An As substitutional on Ga (AsGa) in GaN (charge state +2) was studied in GGA-PBEsol, where its on-site force constant of As (softest direction) equals 30.0 eV/Å², its on-site force constant of As (intermediate direction) equals 31.3 eV/Å² and its on-site force constant of As (stiffest direction) equals 31.3 eV/Å².
Within r²SCAN, As on C's site in 4H-SiC (P63mc) (4H polytype, hexagonal (h) C site, charge +1) is found to have an on-site force constant of As (softest direction) of 26.6 eV/Å², an on-site force constant of As (intermediate direction) of 27.1 eV/Å² and an on-site force constant of As (stiffest direction) of 27.1 eV/Å².
An As substitutional on In (AsIn) in GaInO₄Zn (No. 160) (ordered structure, +2 charge state) was studied in HSE (remark: its small supercell probably lowers the symmetry), where its on-site force constant of As (softest direction) equals 24.8 eV/Å², its on-site force constant of As (intermediate direction) equals 30.8 eV/Å² and its on-site force constant of As (stiffest direction) equals 30.9 eV/Å².
Within GGA-PBEsol, an As substitutional on Al (AsAl) in α-Al₂O₃ (charge state +2) is found to have an on-site force constant of As (softest direction) of 34.7 eV/Å², an on-site force constant of As (intermediate direction) of 37.7 eV/Å² and an on-site force constant of As (stiffest direction) of 37.7 eV/Å².
Within GGA-PBEsol, an As substitutional on O (AsO) in MgO (electrically neutral, paramagnetic with 1 unpaired e⁻) (remark: sensitive to a small gap between the defect's levels) is found to have an on-site force constant of As (softest direction) of 17.6 eV/Å², an on-site force constant of As (intermediate direction) of 21.5 eV/Å² and an on-site force constant of As (stiffest direction) of 21.5 eV/Å².
Within r²SCAN, an As substitutional on P (AsP) in GaP (charge-neutral) is found to have an on-site force constant of As (in any direction) of 12.7 eV/Å².
A substitutional As atom (AsGe) in Ge (charge state +1) was studied in HSE, where its on-site force constant of As (in any direction) equals 11.2 eV/Å².
An As substitutional on N (AsN) in c-BN (charge-neutral) was studied in HSE, where its on-site force constant of As (in any direction) equals 51.9 eV/Å².
An As substitutional on Hf (AsHf) in monoclinic HfO₂ (charge state -1) was studied in GGA-PBEsol, where its on-site force constant of As (softest direction) equals 15.5 eV/Å², its on-site force constant of As (intermediate direction) equals 17.2 eV/Å² and its on-site force constant of As (stiffest direction) equals 20.7 eV/Å².
Within GGA-PBEsol, a substitutional As atom (AsC) in cubic diamond (C) (charge state +1) (remark: from a small supercell, whose images affect the defect strongly) is found to have an on-site force constant of As (in any direction) of 54.7 eV/Å².
As on O's site in beta-Ga2O3 (C2/m) (threefold (two tetrahedral Ga neighbors) O site, charge +1) was studied in r²SCAN, where its on-site force constant of As (softest direction) equals 16.2 eV/Å², its on-site force constant of As (intermediate direction) equals 22.4 eV/Å² and its on-site force constant of As (stiffest direction) equals 26.4 eV/Å².
An As substitutional on P (AsP) in zincblende BP (No. 216) (charge-neutral) was studied in HSE, where its on-site force constant of As (in any direction) equals 23.5 eV/Å².
An As substitutional on Al (AsAl) in cubic AlP (charge-neutral) was studied in HSE (remark: from a small supercell, whose images affect the defect strongly), where its on-site force constant of As (in any direction) equals 9.5 eV/Å².
As at an interstitial site (Asᵢ) in AlN (charge state -1) was studied in GGA-PBEsol (remark: rough, as an atom is too loosely held to be harmonic), where its on-site force constant of As (softest direction) equals 5.8 eV/Å², its on-site force constant of As (intermediate direction) equals 24.5 eV/Å² and its on-site force constant of As (stiffest direction) equals 31.8 eV/Å².